| crystal | space group | system | functional | valence band maximum below the vacuum level [eV] | measured |
|---|---|---|---|---|---|
| γ-GaSe | R3m | sheet, 2 layers | DFT (LDA) | 5.67 | GaSe (phase not stated): ionisation energy = 5.4 eV |